Simulation summary

We ran PBE on Sn2GeSiO8 (C2) (remark: doubtful) and found that its hole mass (harmonic mean over directions) is 3.945 m_e.
When rhombohedral ordered GaP0.2As0.8 (R3m) is calculated with PBEsol, the hole mass (harmonic mean over directions) is 0.098 m_e.
We ran LDA on cubic Cl6CsPdRb (F-43m) (remark: doubtful) and found that its hole mass (harmonic mean over directions) is 1.292 m_e.
When monoclinic AlGaInN3 (Cm) is calculated with PBE (remark: doubtful), the hole mass (harmonic mean over directions) is 0.480 m_e.
When a sheet of trigonal SSeW (P3m1) (2-layer-thick film) is calculated with PBE, the hole mass (harmonic mean over directions) is 0.810 m_e.
When YGaAl2O6 (R32) is calculated with LDA (remark: doubtful), the hole mass (harmonic mean over directions) is 1.691 m_e.
When orthorhombic HfS4Sn (Imma) is calculated with PBEsol, the hole mass (harmonic mean over directions) is 0.320 m_e, the shear modulus (Hill average) is 25.86 GPa and the Young's modulus (Hill average) is 64.03 GPa.
We ran LDA on monoclinic ordered In0.5Ga0.5Se (Pm) (remark: doubtful: the gap is so narrow that the bands may be inverted) and found that its hole mass (harmonic mean over directions) is 0.085 m_e.